With PBEsol, we obtain for scandium indium gallium nitride (Sc2In2GaN5) (Cm) (+4.5% shear strain between [100] and [010]) (remark: doubtful) a hole mass (harmonic mean over directions) of 0.490 m_e. With PBE, we obtain for an isolated sheet of GeSb2SeTe3 (-1% uniaxial strain along a shortest lattice vector) (remark: doubtful: the k-points may have missed a band edge, or a crossing of bands) a computed band gap of 0.27 eV. With PBE, we obtain for InAlPAs (P3m1) (+4.5% uniaxial strain along [11-20]) a lattice constant a of 4.107 Å, a lattice constant c of 6.756 Å, a density of 4.050 g/cm³, a mean distance to the nearest neighbour of 2.496 Å, a shortest distance from Al to its first shell of neighbours of 2.458 Å and a longest distance from Al to its first shell of neighbours of 2.520 Å. Calculations on ordered Mg0.5Zn0.5O (Cm) with LDA yield a volume of 11.6 Å³ per atom.